Computed values

formula, space group, theory, mean interband ε2 from 800 to 2500 nm
MnPtZnGa, #119, r2SCAN meta-GGA, 31
Au8In3, C2/m, r2SCAN meta-GGA, 37